DFT results

1. the second transition state in the aqueous cleavage of the Ti-N bond of TiF3-NHTi(OH)3 (a cluster model of the oxidised surface of a nitride of Ti) by H2O2 (keeping its O-O bond), 3 further explicit waters, etchant at 1 mol/L, a path on which the metal first binds the new group; at this point: H transfer: ωB97M-V/SMD//B3LYP-D4 Ti-N WBO (bond to leaving group) 0.41, intrinsic atomic orbital partial charge on the central titanium atom 1.60 e, leaving-nitrogen IAO charge -0.92 e